{"formula": "Zr4C2PCl2", "sg": "P63/mmc", "xc": "PBEsol", "magnetic moment [μB per atom]": 0.00}
{"formula": "LuNiIn2(112) surface", "sg": "Cmcm", "case": "no spin", "xc": "r2SCAN", "work function [eV]": 4.13}
{"formula": "Zr3O", "sg": "P321", "xc": "r2SCAN", "shear modulus [GPa]": 66, "Young's modulus [GPa]": 170}
{"formula": "Co2NiPt3", "sg": "P-3m1", "case": "(0001) surface, slab: large", "xc": "RPBE", "adsorption energy of O by RPBE [eV]": 1.87}
{"formula": "Hg10TcSiSe4S8", "sg": "P1", "xc": "HSE06", "calculated band gap [eV]": 1.13}
{"formula": "AlN", "sg": "F-43m", "xc": "r2SCAN", "density [g/cm³]": 3.27, "energy above competing phases [meV/atom]": 24, "cohesive energy [eV/atom]": 5.81, "expt.": "AlN (P63mc): cohesive energy 1113 kJ/mol (heats of formation); AlN (hexagonal, P63mc): density 3.26 g/cm³ (theoretical)"}
{"formula": "NaSrCaSiO4F", "sg": "Ima2", "xc": "HSE06", "calculated band gap [eV]": 6.61}
{"formula": "ScHf5O11(OH)", "sg": "P21/c", "xc": "r2SCAN", "mean surface energy of the equilibrium shape [J/m²]": 0.94, "share of the equilibrium shape on its main form of face [%]": 58, "flatness of the equilibrium shape": 2.85, "elongation of the equilibrium shape": 1.1, "sphericity of the equilibrium shape": 0.75, "formation energy of a 5 nm particle [eV per atom]": -3.477}
{"formula": "TlHf2GeTe2", "sg": "P63/mmc", "xc": "r²SCAN+rVV10", "density [g/cm³]": 9.27, "cohesive energy [eV/atom]": 4.81, "states at Fermi level [per eV per atom]": 0.375}
{"formula": "CsRb3V4F12", "sg": "P63/mmc", "xc": "r²SCAN+U", "shear modulus [GPa]": 15, "Young's modulus [GPa]": 40}
{"formula": "Pd5Pb3", "sg": "C2/c", "xc": "r2SCAN", "shear modulus [GPa]": 30, "Young's modulus [GPa]": 82}
{"formula": "Mn4Fe3Ga2", "sg": "P-1", "xc": "r2SCAN", "magnetic moment [μB per atom]": 0.00}